AlSb [F-43m, cubic] (uniaxial strain ∥ [111]: +1.5%) was studied in GLLB-SC, where its hole mass (harmonic mean over directions) equals 0.219 m_e. Experimentally, unstrained AlSb (zincblende, F-43m) has a hole mass of 0.4 m_e (300 K).
Within GGA-PBE, B2 PdCu (biaxial ε_∥ = -1.2%, (001) plane) is found to have a resistivity times mean free path, ρλ (along c) of 9.614 10⁻¹⁶ Ω m², an energy relative to the unstrained cell of 1.031 meV/atom and a mean in-plane stress, positive in tension of -0.836 GPa.
Within SCAN, antifluorite Li2Se (remark: without LO-TO splitting) is found to have a top optical phonon of 346 cm-1.
Within GGA-PBEsol, CaPb3Te4 [Pm-3m] is found to have an energy of formation of -0.68 eV/atom.